Relaxed structures from a DFT study of Cu on Al's site at the Al core of the 30° Shockley partial in AlSb (F-43m)

They can include metastable forms and reference structures, such as a clean host or a free molecule. Learned potentials proposed many of the starting structures, and made any amorphous part.

The defect in the dipole's cell (Al287CuSb288, charge +1, net moment 1 μB), relaxed in r2SCAN:
576
Lattice="23.3494 -21.4254 1.0394 22.1577 21.4254 -0.9375 0 0 17.4789" pbc="T T T"
Sb 13.608 10.257 -0.394
Al 16.149 11.14 -0.262
Al 31.294 11.127 -0.322
Sb 18.725 6.69 -0.206
Sb 26.305 6.67 -0.167
Al 21.254 7.569 -0.169
Al 28.818 7.559 -0.227
Sb 21.225 10.243 -0.189
Sb 28.785 10.228 -0.236
Al 23.749 11.127 -0.183
Sb 16.177 13.825 -0.241
Sb 23.751 13.802 -0.15
Al 18.718 14.705 -0.162
Al 26.269 14.691 -0.181
Sb 23.866 3.108 -0.077
Al 18.796 4.017 -0.13
Al 26.378 3.999 -0.102
Sb 18.785 17.384 -0.074
Sb 26.296 17.366 -0.102
Al 21.327 18.287 -0.045
Sb 14.116 -0.488 0.14
Sb 21.491 -0.449 0.074
Al 24.004 0.437 0.064
Al 16.57 0.459 0.055
Al 21.644 -3.12 0.194
Al 14.139 -3.17 0.302
Al 29.274 -3.11 0.274
Sb 31.911 -7.551 0.431
Sb 34.462 -3.88 0.437
Al 11.682 -6.871 0.499
Al 34.438 -6.594 0.537
Sb 11.71 -4.24 0.508
Sb 9.135 -7.641 0.645
Al 6.642 -3.151 0.77
Al 37.031 -3.04 0.845
Sb 6.696 -0.457 0.929
Al 4.249 0.488 1.038
Sb 44.896 -0.457 1.162
Sb 37.302 -0.362 1.194
Al 42.397 0.455 1.223
Sb 4.611 3.145 1.315
Al 7.179 4.014 1.393
Sb 7.238 6.694 1.497
Al 37.595 4.073 1.568
Sb 37.624 6.739 1.638
Al 9.789 7.551 1.706
Cu 35.102 0.612 1.795
Sb 12.439 3.075 1.829
Sb 35.128 3.145 1.788
Al 32.59 7.596 1.815
Sb 32.571 10.26 1.84
Al 12.34 11.178 1.767
Sb 14.908 6.687 1.873
Sb 17.425 10.254 1.935
Sb 10.435 -0.671 1.996
Al 14.966 4.009 1.959
Al 30.142 4.012 2.005
Sb 22.521 6.675 2.025
Sb 30.089 6.684 1.952
Al 17.443 7.575 1.965
Al 25.041 7.56 2.016
Sb 25.008 10.233 1.999
Al 19.959 11.134 1.992
Al 27.525 11.116 1.956
Sb 19.975 13.812 2.024
Sb 27.518 13.787 1.986
Al 22.503 14.701 2.045
Sb 20.071 3.118 2.078
Sb 27.645 3.106 2.088
Al 22.593 4.003 2.094
Sb 22.558 17.377 2.131
Al 25.083 18.284 2.111
Sb 25.311 -0.456 2.245
Al 27.825 0.435 2.213
Al 22.931 -17.384 2.348
Sb 17.728 -0.449 2.3
Sb 32.877 -0.359 2.28
Al 12.819 0.448 2.256
Al 20.234 0.449 2.255
Sb 20.41 -18.29 2.378
Sb 22.997 -14.708 2.436
Sb 22.928 -4.012 2.385
Al 17.874 -3.122 2.409
Al 25.45 -3.127 2.395
Al 17.982 -13.806 2.494
Al 25.525 -13.817 2.45
Sb 17.976 -11.135 2.529
Sb 25.55 -11.138 2.484
Al 28.083 -10.252 2.535
Al 20.495 -10.246 2.482
Sb 20.468 -7.573 2.468
Sb 28.077 -7.57 2.509
Al 15.418 -6.709 2.55
Al 22.989 -6.685 2.454
Sb 15.374 -4.033 2.501
Sb 30.581 -3.988 2.497
Al 30.611 -6.674 2.592
Al 10.398 -3.285 2.619
Al 33.106 -3.027 2.562
Sb 33.164 -11.175 2.696
Al 12.933 -10.294 2.671
Sb 12.919 -7.631 2.709
Sb 35.707 -7.546 2.748
Al 7.871 -6.76 2.84
Sb 7.884 -4.095 2.902
Al 38.252 -6.68 2.964
Sb 38.305 -3.985 3.036
Al 8.161 0.458 2.999
Al 40.873 -3.128 3.152
Sb 3.082 -0.46 3.232
Al 0.592 0.463 3.29
Sb 41.095 -0.452 3.381
Al 38.608 0.493 3.376
Sb 8.502 3.084 3.562
Sb 38.819 3.153 3.727
Al 36.371 7.595 3.846
Al 11.078 3.913 3.947
Al 33.847 4.078 3.94
Sb 11.073 6.618 3.921
Sb 33.849 6.741 3.989
Al 13.607 7.557 4.034
Sb 13.608 10.255 3.976
Al 31.305 11.133 4.037
Al 28.822 7.571 4.138
Sb 28.792 10.241 4.13
Al 16.145 11.149 4.105
Sb 16.164 13.839 4.124
Sb 16.253 3.115 4.185
Sb 31.383 3.133 4.207
Al 18.787 4.005 4.243
Sb 18.72 6.681 4.164
Sb 26.311 6.674 4.199
Al 21.25 7.565 4.202
Sb 21.226 10.241 4.179
Al 23.752 11.128 4.187
Sb 23.763 13.806 4.217
Al 18.709 14.707 4.207
Al 26.285 14.698 4.187
Sb 23.868 3.11 4.288
Al 26.376 4.002 4.263
Sb 18.767 17.386 4.296
Sb 26.341 17.377 4.264
Al 21.306 18.285 4.325
Sb 21.532 -0.453 4.428
Al 24.034 0.44 4.413
Al 31.509 0.462 4.378
Sb 24.169 -18.286 4.529
Al 26.706 -17.383 4.548
Sb 29.029 -0.464 4.458
Al 16.405 0.451 4.452
Al 19.174 -17.38 4.582
Sb 26.781 -14.707 4.64
Al 21.74 -13.813 4.629
Sb 24.257 -7.575 4.648
Sb 19.146 -4.019 4.59
Sb 26.729 -4.02 4.604
Al 21.656 -3.124 4.561
Al 29.258 -3.13 4.648
Sb 13.877 -0.47 4.565
Sb 19.221 -14.706 4.667
Al 29.32 -13.824 4.711
Sb 21.752 -11.137 4.665
Sb 29.356 -11.141 4.734
Al 16.716 -10.261 4.726
Al 24.277 -10.25 4.665
Sb 16.693 -7.591 4.718
Al 19.205 -6.692 4.655
Al 26.787 -6.695 4.68
Al 14.097 -3.14 4.675
Sb 14.209 -11.173 4.822
Sb 31.906 -7.56 4.803
Sb 34.456 -3.921 4.803
Al 31.895 -10.256 4.857
Al 11.624 -6.699 4.875
Al 34.439 -6.629 4.907
Sb 11.59 -4.002 4.89
Sb 9.129 -7.624 5.01
Al 6.709 -3.158 5.134
Al 37.025 -3.124 5.233
Sb 6.977 -0.475 5.239
Al 4.448 0.456 5.369
Sb 44.808 -0.457 5.541
Sb 37.34 -0.448 5.572
Al 42.311 0.461 5.606
Sb 4.642 3.128 5.674
Al 7.198 4.004 5.743
Al 37.634 4.099 5.948
Sb 7.248 6.686 5.854
Sb 37.625 6.755 6.023
Al 35.057 0.719 6.052
Al 9.794 7.548 6.069
Al 12.34 11.171 6.138
Sb 12.4 3.049 6.222
Sb 35.098 3.319 6.169
Sb 14.896 6.668 6.247
Al 32.582 7.602 6.195
Sb 32.568 10.265 6.204
Al 14.945 3.984 6.337
Sb 30.079 6.695 6.323
Al 17.434 7.566 6.332
Sb 17.421 10.247 6.298
Al 27.525 11.112 6.326
Sb 20.078 3.118 6.445
Al 30.118 4.028 6.383
Sb 22.523 6.675 6.392
Al 25.043 7.558 6.383
Sb 25.007 10.23 6.368
Al 19.957 11.129 6.359
Sb 19.976 13.808 6.386
Sb 27.513 13.781 6.361
Al 22.506 14.7 6.407
Sb 27.627 3.11 6.461
Al 22.597 4.002 6.463
Sb 22.566 17.377 6.486
Al 25.091 18.288 6.463
Sb 17.758 -0.454 6.601
Sb 25.26 -0.462 6.631
Sb 32.796 -0.461 6.613
Al 20.257 0.449 6.588
Al 27.754 0.44 6.614
Al 22.916 -17.384 6.723
Sb 20.391 -18.29 6.758
Sb 22.987 -14.709 6.808
Al 25.515 -13.814 6.823
Sb 20.465 -7.573 6.845
Al 22.985 -6.688 6.828
Sb 15.377 -4.039 6.841
Sb 22.92 -4.016 6.761
Al 17.876 -3.126 6.763
Al 25.44 -3.131 6.77
Al 12.667 0.43 6.808
Al 17.983 -13.797 6.868
Sb 17.976 -11.129 6.906
Sb 25.543 -11.138 6.855
Al 28.077 -10.256 6.909
Al 20.494 -10.244 6.856
Sb 28.071 -7.577 6.881
Al 15.423 -6.713 6.904
Sb 30.567 -4.006 6.873
Al 33.112 -3.124 6.948
Al 12.933 -10.297 7.005
Sb 12.922 -7.636 7.002
Al 30.606 -6.69 6.966
Sb 33.164 -11.18 7.065
Sb 35.707 -7.555 7.126
Al 7.867 -6.771 7.218
Al 10.374 -3.282 7.193
Al 38.251 -6.688 7.348
Sb 7.864 -4.11 7.309
Sb 38.296 -3.999 7.442
Al 40.862 -3.131 7.528
Sb 3.12 -0.452 7.519
Al 0.621 0.462 7.596
Al 8.007 0.485 7.553
Sb 10.373 -0.664 7.809
Sb 41.02 -0.449 7.773
Al 38.512 0.489 7.889
Sb 8.465 3.114 7.952
Sb 38.786 3.153 8.126
Al 36.361 7.628 8.23
Al 11.057 3.928 8.329
Sb 11.064 6.627 8.294
Sb 13.609 10.252 8.347
Al 33.824 4.104 8.409
Sb 33.842 6.76 8.371
Al 13.603 7.557 8.405
Al 31.295 11.127 8.404
Sb 18.726 6.69 8.532
Al 28.815 7.563 8.52
Sb 21.225 10.242 8.548
Sb 28.786 10.231 8.503
Al 16.149 11.137 8.473
Sb 16.178 13.822 8.491
Sb 16.275 3.117 8.552
Sb 31.365 3.143 8.57
Al 18.798 4.017 8.609
Al 26.373 4.001 8.645
Sb 26.304 6.672 8.573
Al 21.255 7.568 8.57
Al 23.751 11.126 8.556
Sb 23.752 13.801 8.587
Al 18.719 14.703 8.572
Al 26.271 14.689 8.557
Sb 26.298 17.364 8.635
Sb 23.862 3.108 8.664
Sb 18.787 17.381 8.654
Al 21.328 18.287 8.686
Sb 29.033 -0.462 8.8
Sb 21.484 -0.45 8.812
Al 23.994 0.437 8.802
Al 16.573 0.46 8.795
Al 31.508 0.484 8.762
Sb 24.179 -18.288 8.887
Al 26.716 -17.387 8.902
Al 21.643 -3.121 8.933
Sb 14.119 -0.488 8.879
Al 19.152 -17.386 8.96
Sb 19.211 -14.711 9.041
Sb 26.784 -14.711 8.999
Al 21.733 -13.817 9.002
Sb 21.75 -11.142 9.036
Al 24.275 -10.253 9.038
Sb 24.258 -7.578 9.019
Al 19.193 -6.685 9.027
Sb 19.13 -4.011 8.963
Sb 26.727 -4.02 8.973
Al 14.14 -3.17 9.04
Al 29.253 -3.129 9.025
Al 29.326 -13.836 9.074
Sb 29.356 -11.151 9.102
Al 16.707 -10.249 9.099
Sb 16.678 -7.578 9.093
Al 26.785 -6.696 9.051
Sb 14.189 -11.131 9.196
Al 31.895 -10.263 9.227
Sb 31.904 -7.567 9.177
Al 11.683 -6.871 9.237
Sb 11.711 -4.241 9.246
Sb 34.461 -3.928 9.199
Al 34.438 -6.634 9.282
Sb 9.136 -7.642 9.376
Al 6.644 -3.153 9.507
Al 37.024 -3.063 9.631
Sb 6.701 -0.46 9.664
Al 4.254 0.488 9.769
Sb 44.883 -0.456 9.878
Al 42.38 0.455 9.932
Sb 37.165 -0.393 10.045
Sb 4.614 3.143 10.052
Al 7.181 4.012 10.132
Sb 7.238 6.692 10.237
Al 37.574 4.091 10.347
Sb 37.62 6.749 10.391
Al 9.789 7.548 10.447
Al 12.341 11.169 10.509
Sb 12.44 3.075 10.569
Sb 35.07 3.261 10.563
Sb 14.908 6.686 10.614
Al 32.572 7.635 10.566
Sb 32.564 10.289 10.577
Sb 10.436 -0.672 10.736
Al 14.966 4.008 10.699
Sb 30.085 6.687 10.697
Al 17.444 7.574 10.703
Sb 25.009 10.233 10.739
Sb 17.425 10.252 10.672
Al 19.96 11.133 10.73
Al 27.527 11.117 10.698
Sb 27.518 13.787 10.726
Sb 20.072 3.119 10.819
Sb 27.641 3.11 10.835
Al 22.593 4.003 10.838
Al 30.141 4.014 10.784
Sb 22.521 6.676 10.765
Al 25.042 7.561 10.759
Sb 19.975 13.81 10.759
Al 22.504 14.701 10.781
Al 25.084 18.283 10.846
Sb 32.726 -0.455 10.935
Sb 22.56 17.377 10.864
Sb 25.281 -0.459 10.991
Sb 17.731 -0.446 11.041
Al 12.82 0.448 10.996
Al 27.782 0.44 10.98
Al 20.237 0.451 10.999
Sb 20.402 -18.294 11.117
Al 22.924 -17.387 11.084
Sb 22.922 -4.014 11.126
Al 17.876 -3.119 11.149
Al 25.441 -3.129 11.14
Sb 22.991 -14.712 11.175
Al 17.974 -13.798 11.24
Al 25.52 -13.822 11.189
Sb 25.544 -11.145 11.224
Al 20.493 -10.244 11.223
Sb 20.466 -7.572 11.208
Al 22.986 -6.686 11.196
Sb 15.376 -4.029 11.241
Sb 30.554 -4.016 11.245
Sb 17.975 -11.13 11.27
Al 28.076 -10.262 11.276
Sb 28.066 -7.584 11.25
Al 15.419 -6.703 11.29
Al 30.598 -6.694 11.336
Al 33.077 -3.086 11.306
Sb 33.164 -11.18 11.438
Al 12.933 -10.284 11.415
Sb 12.92 -7.623 11.449
Al 10.398 -3.287 11.357
Al 35.048 0.721 11.371
Sb 35.714 -7.559 11.495
Al 7.873 -6.763 11.578
Sb 7.885 -4.098 11.641
Al 38.262 -6.699 11.707
Al 8.16 0.456 11.739
Sb 38.327 -4.019 11.783
Al 40.889 -3.139 11.887
Sb 3.087 -0.46 11.959
Al 0.599 0.463 12.006
Sb 41.149 -0.468 12.101
Al 38.654 0.414 12.176
Sb 8.502 3.082 12.302
Sb 38.808 3.108 12.468
Al 36.366 7.616 12.598
Al 11.078 3.912 12.687
Sb 11.073 6.617 12.662
Sb 33.829 6.82 12.744
Sb 13.608 10.253 12.72
Al 33.865 4.182 12.762
Al 13.607 7.556 12.776
Al 16.148 11.14 12.846
Al 31.304 11.14 12.786
Sb 16.253 3.116 12.925
Sb 31.424 3.111 12.944
Sb 18.72 6.683 12.905
Sb 26.313 6.675 12.943
Al 21.25 7.566 12.942
Al 28.824 7.572 12.887
Sb 21.226 10.243 12.919
Sb 28.792 10.242 12.874
Al 23.752 11.13 12.927
Sb 16.172 13.824 12.867
Al 18.714 14.7 12.947
Al 26.284 14.699 12.927
Sb 23.87 3.112 13.033
Al 18.787 4.007 12.984
Al 26.38 4.002 13.015
Sb 23.762 13.808 12.957
Sb 18.778 17.376 13.033
Sb 26.338 17.379 13.004
Al 21.314 18.283 13.062
Sb 21.533 -0.45 13.176
Sb 29.022 -0.458 13.193
Al 24.035 0.442 13.17
Al 31.521 0.419 13.15
Al 16.406 0.452 13.192
Sb 24.172 -18.286 13.261
Al 19.152 -17.39 13.317
Al 26.707 -17.382 13.283
Sb 19.148 -4.015 13.331
Sb 26.725 -4.021 13.345
Al 21.657 -3.121 13.303
Sb 13.877 -0.468 13.306
Sb 19.216 -14.713 13.404
Sb 26.783 -14.707 13.377
Al 21.735 -13.817 13.368
Sb 21.75 -11.14 13.404
Al 24.275 -10.252 13.406
Sb 24.255 -7.577 13.389
Al 19.207 -6.687 13.396
Al 26.784 -6.695 13.421
Al 14.097 -3.138 13.415
Al 29.249 -3.122 13.396
Al 29.322 -13.822 13.45
Sb 29.358 -11.139 13.474
Al 16.72 -10.25 13.467
Sb 16.696 -7.582 13.459
Sb 31.914 -7.555 13.542
Sb 34.481 -3.902 13.541
Sb 14.214 -11.156 13.565
Al 31.898 -10.251 13.596
Al 11.623 -6.695 13.617
Al 34.446 -6.609 13.641
Sb 11.589 -3.999 13.631
Sb 9.128 -7.618 13.753
Al 6.708 -3.16 13.873
Al 37.072 -3.098 13.969
Sb 6.971 -0.475 13.978
Al 35.124 0.716 13.997
Al 4.441 0.456 14.107
Sb 44.852 -0.461 14.267
Al 42.369 0.461 14.319
Sb 37.458 -0.47 14.389
Sb 4.64 3.129 14.412
Al 7.196 4.004 14.482
Sb 7.249 6.688 14.594
Al 37.616 4.086 14.677
Sb 37.635 6.745 14.755
Al 9.794 7.551 14.809
Sb 35.128 3.238 14.879
Al 12.339 11.183 14.878
Sb 12.399 3.049 14.962
Sb 14.896 6.668 14.989
Al 32.578 7.62 14.958
Sb 17.422 10.246 15.042
Sb 32.566 10.279 14.961
Al 14.943 3.984 15.078
Al 30.149 4.008 15.111
Sb 22.523 6.676 15.133
Sb 30.085 6.683 15.064
Al 17.434 7.565 15.074
Al 25.043 7.56 15.125
Sb 25.007 10.232 15.108
Al 19.957 11.13 15.101
Al 27.524 11.114 15.068
Sb 19.976 13.808 15.13
Sb 27.512 13.783 15.102
Al 22.505 14.701 15.149
Sb 20.077 3.119 15.186
Sb 27.646 3.109 15.203
Al 22.597 4.004 15.204
Sb 22.564 17.379 15.23
Al 25.089 18.289 15.205
Sb 17.758 -0.453 15.343
Sb 32.98 -0.372 15.288
Al 20.256 0.451 15.333
Sb 25.284 -0.457 15.381
Al 27.788 0.438 15.371
Sb 20.4 -18.288 15.483
Al 22.921 -17.381 15.455
Sb 22.993 -14.706 15.544
Sb 22.924 -4.012 15.502
Al 17.877 -3.125 15.504
Al 25.444 -3.127 15.512
Al 12.665 0.43 15.548
Al 17.984 -13.795 15.604
Al 25.519 -13.809 15.56
Sb 17.98 -11.127 15.643
Sb 25.549 -11.133 15.593
Al 20.497 -10.242 15.595
Al 28.082 -10.247 15.647
Sb 20.468 -7.57 15.584
Sb 28.081 -7.567 15.618
Al 15.424 -6.71 15.645
Al 22.988 -6.685 15.569
Sb 15.377 -4.037 15.582
Sb 30.591 -3.983 15.603
Al 12.932 -10.292 15.748
Sb 12.922 -7.631 15.744
Al 30.615 -6.666 15.699
Al 33.121 -3.029 15.651
Sb 33.166 -11.176 15.804
Sb 35.706 -7.541 15.865
Al 10.372 -3.281 15.933
Al 7.866 -6.77 15.963
Al 38.257 -6.696 16.087
Sb 7.862 -4.109 16.051
Sb 38.317 -4.014 16.171
Al 40.88 -3.135 16.265
Sb 3.121 -0.451 16.264
Al 0.622 0.464 16.344
Al 8.001 0.485 16.294
Sb 10.369 -0.664 16.549
Sb 41.154 -0.465 16.5
Al 38.68 0.468 16.581
Sb 8.463 3.114 16.692
Sb 38.824 3.147 16.838
Sb 11.064 6.629 17.033
Al 36.364 7.618 16.955
Al 11.055 3.929 17.068
Al 33.886 4.038 17.109
Sb 33.861 6.716 17.104
Al 13.602 7.56 17.144
Sb 16.273 3.117 17.291
Sb 31.403 3.13 17.3
Sb 29.139 -0.443 17.534
Al 31.665 0.472 17.485
Sb 24.178 -18.285 17.625
Al 26.716 -17.385 17.641
Al 19.171 -17.379 17.69
Sb 26.787 -14.708 17.738
Al 21.743 -13.811 17.74
Sb 19.131 -4.012 17.702
Sb 26.745 -4.008 17.71
Sb 19.225 -14.705 17.774
Al 29.328 -13.831 17.813
Sb 21.758 -11.136 17.774
Sb 29.361 -11.144 17.84
Al 16.708 -10.253 17.836
Al 24.282 -10.246 17.777
Sb 16.679 -7.58 17.832
Sb 24.267 -7.571 17.758
Al 19.194 -6.686 17.766
Al 26.795 -6.684 17.788
Sb 14.191 -11.138 17.932
Al 31.898 -10.25 17.964
